Computed values

compound & space group & method & valence-band separation E$_{v1}$ − E$_{v2}$ within the VBM spin channel [eV] \\
\hline
Tl$_2$MnTeO$_6$ & P$\bar{3}$1c & r²SCAN+U+rVV10 & 0.67 \\